Task: estimate the GGA-PBEsol result for In4Ga4Te7I (Imma) (far pair).
Answer: shortest I–I distance 6.218 Å